With DFT (r2SCAN), we obtain for the (100) surface of Sc3AlN (Pm-3m) a surface energy per unit area of 1.52 J/m2.